Simulation summary

When the boron–vacancy pair (BSi–VSi) in diamond cubic Si (charge 0, spin 1/2, about Cs symmetry, nucleus: Si with 3 Si at 2.37 to 2.47 Å, 3.7 Å from the atom with the most spin, mean of 2 alike) is calculated with r2SCAN on HSE06 geometries (remark: the isotropic part lacks core polarization), the isotropic ²⁹Si hyperfine coupling a is -56.2 MHz and the axial ²⁹Si hyperfine coupling b (A∥ = a + 2b) is -3.10 MHz.

We ran PBEsol on HSE06 geometries on a defect pair of arsenic substituting for silicon and a native carbon interstitial (As_Si–C_i) in 4H-SiC (4H polytype, charge 0, spin 1/2, on the hexagonal site of Si, about Cs symmetry, nucleus: Si with 5 C at 1.91 to 2.10 Å, 1.98 Å from the atom with the most spin) (remark: the isotropic part lacks core polarization) and found that its isotropic ²⁹Si hyperfine coupling a is 10.6 MHz and its axial ²⁹Si hyperfine coupling b (A∥ = a + 2b) is 0.20 MHz.